Simulation summary

scalar-relativistic PBE0 predicts that an isolated neutral Cr–Pb atom pair (lowest electronic state found, relative to the separate atoms) (remark: not checked against measurements) has an interatomic potential energy U(r) at r = 0.3 Å of 10857.9 eV, an interatomic potential energy U(r) at r = 0.35 Å of 7207.2 eV, an interatomic potential energy U(r) at r = 0.4 Å of 4917.8 eV, an interatomic potential energy U(r) at r = 0.45 Å of 3477.7 eV, an interatomic potential energy U(r) at r = 0.5 Å of 2529.4 eV and an interatomic potential energy U(r) at r = 0.6 Å of 1386.6 eV.
scalar-relativistic Hartree-Fock gives an isolated neutral Ta–Os atom pair (lowest electronic state found, relative to the separate atoms) (remark: not checked against measurements) an interatomic potential energy U(r) at r = 1 Å of 272.6 eV.